Calculated properties

## CoOsF6 (R-3)
vdW-DF2 results
computed Eg: 0.00 eV

## YZrGe(100) (P4/nmm), d_slab = 16.5 Å
HSE12s results
computed Eg: 0.00 eV

## InGa3PSb3(010) (P1), d_slab = 8.5 Å
hybrid DFT (HSE06) results
computed Eg: 1.37 eV

## TaSnSe4 (C2/m), 2D form, thickness 1 layer
HSE06+D3(BJ) results
computed Eg: 0.00 eV

## Cd4MgZnS6 (P1)
hybrid DFT (HSE06) results
computed Eg: 2.60 eV

## Pt2AuZn (P4/mmm)
hybrid DFT (HSE06) results
computed Eg: 0.00 eV

## Hf3Ni2Si4 (C2/m)
hybrid DFT (HSE06) results
computed Eg: 0.00 eV

## In5P4As(100) (I-4), d_slab = 14.0 Å
DFT-PBEsol results
computed Eg: 0.81 eV

## La2Au (Pnma)
HSE03 results
computed Eg: 0.00 eV

## Cs2K2HgSb2 (R-3m)
DFT (r2SCAN) results
computed Eg: 1.09 eV

## Sc2Pt2Ga3Al(010) (Cm), d_slab = 10.5 Å
hybrid DFT (HSE06) results
computed Eg: 0.00 eV

## SrH4N2 (I41/amd), (001) surface, 8.2 Å film
hybrid DFT (HSE06) results
computed Eg: 3.46 eV

## Cs2UO4 (I4/mmm), (100) surface, 6.6 Å film
hybrid DFT (HSE06) results
computed Eg: 2.45 eV

## TiSiC2(110) (Pmc21), d_slab = 11.4 Å
hybrid DFT (HSE06) results
computed Eg: 1.60 eV

## HfSnS4 (Pmc21), 2D form, 3 layers thick
r²SCAN+D3(BJ) results
computed Eg: 0.68 eV

## CdI2 (R-3m), 2D form, thickness 1 layer
HSE06+D3 results
computed Eg: 3.48 eV
observed: bulk CdI2 (phase not stated): band gap 3.1 eV (bulk)

## Hf2TeSe5 (Pm)
HSEsol results
computed Eg: 0.00 eV

## SbGaTe3 (P21/m), 2D form, thickness 1 layer
HSE06+D3 results
computed Eg: 0.70 eV

## ThFe2Ge2(101) (I4/mmm), d_slab = 11.3 Å
rVV10 results
computed Eg: 0.00 eV

## NbRu2Al(110) (P4/mmm), d_slab = 6.5 Å
DFT (LDA) results
computed Eg: 0.00 eV

## BeCdSnPbAs4 (I-4)
DFT (r2SCAN) results
computed Eg: 0.00 eV

## Mg2LaZn2Sn2, (11-20) slab, slab thickness of about 9 Å, indexed in the ordered cell, Mg atoms nearest the surface replaced with Cd
DFT (r2SCAN) results
computed Eg: 0.00 eV

## MoRu4Al3(100) (I4/mmm), d_slab = 10.6 Å
hybrid DFT (HSE06) results
computed Eg: 0.00 eV

## Pt4Al3In3 (Cm)
HISS results
computed Eg: 0.00 eV